Computed values

HSE06 run on rock-salt lead(II) selenide (#225), interstitial Mo (remark: a lower state may be missing; spin-orbit coupling matters here, and is left out; less sure for a partly filled d or f shell; a charge may not be stable; this method missed its lab check) finished: (+4/+3) defect level above the top of the valence band = 0.23 eV, (+4/+3) defect level below the bottom of the conduction band = 0.49 eV, (+3/+2) defect level above the top of the valence band = 0.44 eV, (+3/+2) defect level below the bottom of the conduction band = 0.28 eV
r²SCAN with HSE06 band edges run on luzonite-type Ga₀.₇₅Al₀.₂₅As, interstitial Pt, an ordered alloy (remark: a lower state may be missing) finished: zero-phonon line for electron capture in charge state +1 = 1.43 eV, Franck–Condon relaxation energy on electron trapping by the +1 charge state = 0.18 eV, mean energy of the phonons coupled to electron capture by a center of charge +1 = 22 meV, lower limit of the Huang-Rhys parameter for electron capture at q = +1 = 8.3, classical CC-diagram barrier to nonradiative electron trapping by a defect of charge +1 = 2.10 eV, free-to-bound emission linewidth at 300 K (electron capture in charge state +1) = 0.24 eV
HSE06 on r²SCAN geometries run on amorphous Ga-Zn-O with Ga:Zn = 2:1, O atom (bonded to 2 Ga and 1 Zn; 3.87 Å from the defect) at an O vacancy holding one H (charge +1; as H on metal; the missing O was bonded to 2 Ga and 1 Zn; nearest metals Ga at 1.7 Å, Zn at 2.0 Å, Ga at 2.5 Å, Zn at 2.9 Å and Ga at 3.1 Å) (remark: such values missed their lab check; a learned potential made the glass; includes a lasting rearrangement of the glass) finished: ¹⁷O QCC (C_Q) = 5.52 MHz
r²SCAN ΔSCF run on amorphous In-Zn-O with In:Zn = 2:1, In atom (with a share of the trapped electrons; neighbours O at 2.20, 2.23, 2.25 and 2.28 Å; nearest metal Zn at 2.56 Å; 2.7 Å from the defect) at interstitial H (charge -1; as a hydroxyl; nearest metals Zn at 2.5 Å, Zn at 2.7 Å, In at 2.7 Å, In at 3.0 Å and In at 3.0 Å) (remark: not checked against measurements; a learned potential made the glass; the structure isn't a minimum in HSE06; it may ionize in a larger cell; metals trap two of the electrons, and in HSE06 such forms are almost never as stable as charge +1; includes a lasting rearrangement of the glass; without the cell's charged background, about 0.2 eV higher per unit of positive charge) finished: In 3d core-level binding energy shift relative to the In average in the defect-free film = -0.38 eV
RPBE//rev-vdW-DF2 run on AlHCl* → AlH* + Cl* on Al/Cu-terminated η2-CuAl(001) (axes b < c < a) (remark: this method puts whole depositions too far uphill) finished: surface reaction energy ΔE, each adsorbate in its own cell = 0.02 eV
LDA run on In/Nb-substituted SrZrO₃ in the perovskite structure (1 Zr-site In and 1 Zr-site Nb per 8 f.u.), lowest arrangement found, stress-free, space group P-1, pseudocubic axes a ≤ b ≤ c, single domain at 0 K and fixed strain (remark: not checked against measurements) finished: ε_r along a between E = −1 and +1 MV/cm = 39.5, P_ind along a at 1 MV/cm = 3.41 μC cm⁻², capacitive energy density at an a-axis electric field of 1 MV/cm = 1.71 J/cm³
r²SCAN+rVV10//rev-vdW-DF2 run on Si₂H₆(ads) → 2 SiH₃(ads) on NbSi₂(101̄2) (Si-terminated) with a preadsorbed Br coverage of 6.5 nm⁻², 1.53 nm² cell (remark: the same calculation in rev-vdW-DF2 missed its lab check on clean surfaces' barriers; the surface itself rearranges; the layer rearranges into a higher form than its reference, and a lower one may exist; only an estimate, as no saddle converged; it binds differently on the clean surface; the clean surface's value is doubtful) finished: change in apparent activation energy relative to the clean surface, both measured from the gas phase = 2.24 eV
HSE06 run on wurtzite aluminum nitride, Ti–H defect pair (Ti(Al)–Hᵢ), net spin 1 μB at charge +1 and 0 μB at charge 0, in a metastable form at charge 0 (remark: one charge is never the lowest (negative U); a lower electronic state was found; such energies were too low in their lab check) finished: vertical absorption energy for exciting an electron from the defect at charge 0 to the conduction band = 1.66 eV, vertical emission energy for radiative capture of a hole by the defect in charge state 0 = 3.93 eV
r²SCAN molecular dynamics run on initially bare Ge(100), with buckled dimers (p(2×2)), then modified (added F: 3.1 per nm²), recoil ejection of GeF from the surface, kick along the outward normal to the group GeF as a whole, which has 3 Ge-Ge bonds to the surface and whose Ge lies 1.67 Å below the highest atom, 1.28 nm² cell at 0 K, one trajectory after a recoil of 5.666 eV finished: rise in potential energy 15.83 fs into the simulation = 0.76 eV, rise in potential energy 33.5 fs into the simulation = 2.21 eV, rise in potential energy 53.11 fs into the simulation = 2.94 eV, rise in potential energy 76 fs into the simulation = 3.32 eV, rise in potential energy 105.42 fs into the simulation = 3.72 eV, rise in potential energy 134.84 fs into the simulation = 4.03 eV
DD-PBE0 on HSE06 geometries run on bixbyite In2O3 (Ia-3), N on O's site next to Zn on In's site, charge +3, spin 1/2, on the In site with 6 O at a mean 2.19 Å, about C1 symmetry finished: combined contribution of all indium atoms to the net spin magnetisation = 0.03 electrons, combined contribution of all nitrogen atoms to the net spin magnetisation = 0.59 electrons, combined contribution of all oxygen atoms to the net spin magnetisation = 0.36 electrons, combined contribution of all zinc atoms to the net spin magnetisation = 0.03 electrons
PW6B95-D3(BJ)//ωB97X-D3(BJ) run on gas-phase reaction Pt(CH₃)₂(CO)₂ + HCOOH → Pt(HCOO)(CH₃)(CO)₂ + CH₄ (remark: the same calculation in ωB97M-V missed its lab check on activation energies) finished: ΔH‡ (298 K, singlet path, vs. separated reactants) = 108.9 kJ mol⁻¹
CCSD(T)//PBE0-D3(BJ) run on gas-phase reaction Cr(OAc)3 → Cr(OAc)2 + OAc (remark: not checked against measurements; the program warned about an electronic state) finished: reaction enthalpy for bond cleavage at 298 K = 362.4 kJ mol⁻¹
rev-vdW-DF2 run on Ir(hfac)(CO)2 adsorbed on Ir(211) precovered with 7.7 O per nm², 1.82 nm² cell, hfac: hexafluoroacetylacetonate finished: shortest Ir(adsorbate)–Ir(surface) bond length = 2.69 Å, shortest adsorbate-to-substrate C–Ir bond distance = 2.15 Å, longest Ir-C bond length in the adsorbate = 2.03 Å, longest C-O bond length in the adsorbate = 1.27 Å, d(Ir–O) in the adsorbate = 2.13 Å, r_max(C–C), adsorbate-internal bonds = 1.55 Å
r2SCAN run on Si on Zr's site in amorphous ZrB2, mean over sites (remark: not checked against measurements; a learned potential made the glass; some hops differ from the host atom's; sites were chosen for an easy hop of the host's atom) finished: energy gained on bringing a Zr vacancy from far away to a neighbouring site = 0.23 eV
r²SCAN ΔSCF run on baddeleyite-type hafnia, La–Li defect pair (La(Hf)–Liᵢ), charge 0, atom: O with 1 Li at 1.97 Å, 2 Hf at 2.00 to 2.09 Å, 1 La at 2.28 Å and 1 O at 2.56 Å, 2.0 Å from the defect (remark: such values missed their lab check) finished: ΔE_B(O 1s) relative to the same site in the perfect lattice = -0.05 eV, O 1s XPS chemical shift vs. the mean of all oxygen sites in the defect-free crystal = -0.29 eV, initial-state contribution to the O 1s core-level shift relative to the same site in the perfect crystal = -0.11 eV, final-state term of the O 1s CLS (referenced to the equivalent site in the defect-free bulk) = 0.06 eV
PBEsol on r²SCAN+rVV10 geometries run on unsupported (100) nanosheet of 6 cation layers taken from the Pbcn polymorph of TiO₂ (isostructural with α-PbO₂), indexed on a 4.5 × 5.5 × 4.9 Å cell, with 1 HF taken up on each face per 27 Å² cell (remark: not checked against measurements) finished: surface energy (mean of both faces, relative to the crystal and free HF at 0 K) = 0.23 J m⁻², total-energy change on adsorption per HF added to the pristine slab (negative if stabilizing) = -1.795 eV
r2SCAN run on β-gallium(III) oxide, S–vacancy defect pair (S(O)–Va(Ga)), on the Ga site with 4 O neighbours at a mean 1.84 Å and the O site with 4 Ga neighbours at a mean 2.01 Å, net spin 1 μB at charge +2 and 0 μB at charge +1, in a metastable form at charge +2 and +1 (remark: it has rearranged away from the named sites; one charge is never the lowest (negative U); the same atoms are lower as another defect; such energies were too low in their lab check) finished: vertical emission energy for recombination of a conduction band electron with the defect in charge state +2 = 0.95 eV
TASK run on Al_Si near the interface of SiO₂ with the polar (0001) and (000-1) faces of 4H-SiC, 0.6 Å into the 4H-SiC from interface 1, the Si face, (0001), of 4H-SiC against SiO2, at a site bonded to 3 C + 1 O (remark: one site in one model; shallow levels aren't counted) finished: stable charge state q at E_F = E_V (4H-SiC) = 0.00 e, stable charge q for a Fermi energy at the 4H-SiC conduction-band edge = -1 e
DD-r²SCAN run on ordered Hf₀.₅Zr₀.₅O₂ (#7), S atom occupying an O lattice site, on the O site with 2 Hf + 2 Zr neighbours at a mean 2.19 Å, net spin 0 μB at charge +6 and 1 μB at charge +5 (remark: it has rearranged away from the named sites; one charge is never the lowest (negative U); an unsure charge correction; a lower structure may be missing) finished: mass-weighted displacement ΔQ between charge states +6 and +5 = 4.00 amu^½ Å, maximum ionic displacement between the +6 and +5 charge states = 0.42 Å
ωB97M-V/SMD//B3LYP-D4 run on the aqueous cleavage of the Si-O bond of Si(OH)3-OPO(OH)2 (a cluster model of phosphosilicate glass) by HF with HCl, 3 further explicit waters, etchant at 1 mol/L, its parts already together, an alternative to the lowest path found, associative path (remark: this method missed its lab check) finished: largest free energy barrier at 25 °C measured from the reactants or any preceding minimum = 45.9 kJ mol⁻¹
r²SCAN ΔSCF on r²SCAN+rVV10 geometries run on clean a-InGaZnO₄ slab, N atom (in C2H6N; bonded to 2 C, and to Ga of the surface) of the adsorbed product of the step Hf(NMe2)3* → Hf(NMe2)2* + NMe2* (earlier: Hf(NMe2)4 dissociates at its bond to NMe2), coverage 0.86 per nm² (remark: its lab check passed, but had no case like this; one small patch, and a learned potential made the glass; the product may have lower forms) finished: N 1s binding energy (referenced to the vacuum level of the adsorbate-free surface, calibrated to one measured line) = 403.50 eV
r²SCAN+rVV10 run on clean TiN(100) surface, surface Ti atom (bonded to 5 N, and to N of the adsorbate; 0.2 Å above the adsorbate-free surface's top heavy atom) beside the adsorbed product of the step SiH2(NHtBu)2 → SiH2(NHtBu)* + NHtBu*, coverage 0.86 per nm² (remark: the program warned about the relaxation's electronic state; the product may have lower forms) finished: d_min(Ti–N) = 2.11 Å, d_max(Ti–N) = 2.31 Å, titanium–nitrogen bond distance to the adsorbate = 1.97 Å
r²SCAN on HSE06 geometries run on alpha-aluminum oxide, Zn–Cu defect pair (Zn(Al)–Cuᵢ), charge +1, spin 1/2, about C1 symmetry, nucleus: Al with 6 O at 1.83 to 1.97 Å and 1 Cu at 2.28 Å, 2.28 Å from the atom with the most spin finished: ²⁷Al quadrupolar coupling constant = -2.04 MHz, spin density integrated over the atom's Voronoi cell = -0.003 electrons
PBE0-D3(BJ) on r²SCAN+rVV10 geometries run on amorphous Nb2O5, reaction Nb-O + NH3 → Nb-NH2 + H-O of one molecule with one Nb-O bond, at one 3.39 Å bond picked for a low transition state, with the attacked Nb bonded to 5 O, and the leaving O to 2 Nb at angles of 113° and 134° to the bond (remark: barely checked against measurements; a learned potential made the glass; other bonds change too; probably about 0.2 eV too low, to judge by coupled cluster on molecules; the search is unsure in glasses with a metal; the attacked bond doesn't fully break; counted from a lower form of the glass) finished: barrier height ΔE‡ relative to the infinitely separated molecule and glass = -0.02 eV